Calculated properties

Formula & System & Method & Remark & Result \\
\hline
low-cristobalite SiO$_2$ (101) facet carrying trimethylsilyloxy groups at 2.4/nm² and OH at 2.4/nm² & C atom (in a molecule with no bond to the surface; bonded to H and 2 C; one of 5 alike) of intact adsorbed SiPh(OMe)3, coverage 0.61 per nm² & PBEsol ΔSCF on r2SCAN+rVV10 geometries & not checked against measurements; one of several forms of this termination & core-level C 1s binding-energy shift (relative to C bonded to H and 2 C in gaseous SiPh(OMe)3, a mean over 5 such atoms) -0.19 eV \\
hydroxylated monoclinic (-111) HfO$_2$ with surface densities of 2.3 × 10¹⁴ cm⁻² terminal OH, 2.3 × 10¹⁴ cm⁻² bridging OH and 2.3 × 10¹⁴ cm⁻² H$_2$O & C atom (in C5HF6O2; bonded to 3 F and C; one of 2 alike) of reacted hexafluoroacetylacetone (enol) (split into C5HF6O2 (on Hf) and H (on O)), coverage 0.76 per nm² & PBEsol ΔSCF on r2SCAN+rVV10 geometries & not checked against measurements; other products may be lower & core-level C 1s binding-energy shift (relative to C bonded to 3 F and C in gaseous Hhfac, a mean over 2 such atoms) -1.58 eV \\